Mg3CdCu6Si2 (P3m1) | DFT-HSE06 (remark: doubtful: it includes the strain energy of another functional's geometry) | excess enthalpy over a mechanical mixture of P63/mmc Mg2Cu3Si and P63/mmc Cd2Cu3Si -5.293 meV per atom